Calculated properties

When titanium(III) nitride (113) (space group Fm3̄m) (unreconstructed, Ti-terminated (111) terraces, 2nd most stable step-edge termination (PBEsol, μ halfway between the elemental limits), lowest-coordinated atom Ti (CN = 3), +0.33 N per period vs. bulk-plus-terrace stoichiometry) is calculated with RPBE on rescaled PBEsol geometries (remark: not checked against measurements), the vacuum work function is 3.2 eV. In experiments on TiN (Fm-3m), the work function is 3.75 eV.
We ran DFT-r2SCAN on cleavage through a sheet of In on Cu sites in the (111) plane of Cu (space group Fm-3m) (6.03 In per nm² or 1 per 3 primitive cells of the plane, neutral cell, cut between atomic planes 2.06 Å apart, with In on the relaxed surface after cleaving) and found that its vacuum work function (of the face with In) is 4.2 eV.
We ran DFT-r2SCAN on the (111) surface of BP (space group F-43m) (18.3 Å slab, relaxed in the 1×1 cell, cut between atomic planes 1.96 Å apart, with B outermost on one side and P on the other) (remark: may depend on the slab's thickness) and found that its vacuum work function (on the side cut with B outermost) is 4.5 eV and its vacuum work function (on the side cut with P outermost) is 5.5 eV.